DFT results

crystal, system, theory, remark, -1/-2 trap level above the valence band edge of amorphous SiO2 [eV], "Ec − E(-1/-2), amorphous SiO2 [eV]"
a C vacancy near the interface of SiO2 on 4H-SiC(11-20), "6.9 Å into the 4H-SiC from interface 1, at a site bonded to 4 Si", HSE06, one site in one model; a metastable level; this method missed its lab check, 5.06, 2.41
V_Si near the interface of SiO2 on strain-relaxed Si0.75Ge0.25(001), "1.2 Å into the Si0.75Ge0.25 from interface 1, at a site bonded to 1 Ge + 1 O + 2 Si", HSE06, one site in one model; includes a wider rearrangement of the stack; its rebonding leaves an atom further out short of a bond; not converged with the cell's size; this method missed its lab check, 5.13, 2.34